DFT results

AgCu2SbSe4 (space group I-42m) was studied in r²SCAN+SOC, where its electronic density of states near the Fermi level (within about 0.4 eV) equals 0.224 states/eV per atom. Within hybrid DFT (HSE06), V_{Rh} (q = 0) (site 4 of 4) in intermetallic SrLa3Rh8 (space group R3m) (cell size N_atoms = 36) is found to have an electronic density of states near the Fermi level (within about 0.4 eV) of 0.480 states/eV per atom.